Calculated properties

Within DFT (r2SCAN), Ga in dilute solid solution in orthorhombic Hf3AlC (Cmcm) is found to have a heat of solution of Ga of -1.51 eV, a heat of solution of Ga at saturation of 0.02 eV and a change of volume by one atom of Ga of -1.7 Å³.
rhombohedral Gd15Bi16InO48 (R3) was studied in DFT (r2SCAN), where its bulk modulus equals 77 GPa.
Within PBE0, Zr7Ge(P2O7)8 (P-1) is found to have a net moment of 0.00 μB per atom.
ZnInPS (R3m) was studied in DFT (r2SCAN), where its net moment equals 0.00 μB per atom.
Within DFT (r2SCAN), hexagonal LiB (P63/mmc) is found to have a bulk modulus of 72 GPa. In the lab, it shows a bulk modulus of 48 GPa.
monoclinic Ag3VO4 (C2/c) was studied in DFT (r2SCAN), where its energy of the cheapest swap of two unlike atoms equals 3.08 eV.
The (111) surface of Co2MnSb (P4/mmm) (slab: large) was studied in RPBE, where its adsorption energy of H by RPBE equals -0.52 eV, its adsorption energy of S by RPBE equals -1.51 eV and its adsorption energy of H less that of S by RPBE equals 0.99 eV.
Within hybrid DFT (HSE06), gamma-Si3N4 (Fd-3m) is found to have a theoretical least direct gap of 4.82 eV, a density of 4.06 g/cm³ and an energy above competing phases of 138 meV/atom. Experimentally, it has a band gap of 5.05 eV (γ, spinel) and a density of 3.93 g/cm³ (cubic spinel, approximate, high-pressure phase metastable at ambient pressure).
monoclinic HgZn2Se3 (Cc) was studied in r²SCAN+D4, where its energy of formation equals -0.64 eV per atom.
cubic Hg27NS26 (F-43m) was studied in HSEsol, where its net moment equals 0.00 μB per atom.
Within r²SCAN+rVV10, the (12-32) surface of La2MgAl3 (R-3m) is found to have a work function of 3.30 eV.
Within PBE0, MnZr15O32 (P1) is found to have an energy of formation of -3.44 eV per atom.
The (11-1) surface of HfIr (P21/m) was studied in DFT (r2SCAN), where its surface energy equals 1.88 J/m².
monoclinic RbLiSnO2 (C2/m) was studied in r²SCAN+rVV10, where its shear modulus equals 13 GPa and its Young's modulus equals 35 GPa.
trigonal Li2NiO2 (P-3m1) was studied in r²SCANh (remark: the magnetic order is undecided), where its net moment equals 0.00 μB per atom.
a (201)-oriented orthorhombic Sb2Se2S surface (Pnma) was studied in r²SCAN+rVV10, where its surface energy equals 0.30 J/m².